Within HSE03, FeSnMgF6 [C2, #5] is found to have a calculated gap between the highest occupied and lowest unoccupied levels of 3.441 eV and a maximum atom-resolved spin moment of 3.553 Bohr magnetons. Within HISS, a neutral La vacancy (site 1 of 2) in SrLa2HfO6 [R3] (40-atom cell) is found to have a calculated gap between the highest occupied and lowest unoccupied levels of 3.159 eV, a net μ_spin per cell of 3 Bohr magnetons and a maximum atom-resolved spin moment of 0.628 Bohr magnetons. Within LDA, GaBP2 [Pmc21, #26] is found to have a calculated gap between the highest occupied and lowest unoccupied levels of 0.166 eV. A Mo_Ti center in Al2Ti6O [Fm-3m, #225] (sublattice concentration 1/24) was studied in LDA, where its calculated gap between the highest occupied and lowest unoccupied levels equals 0.000 eV.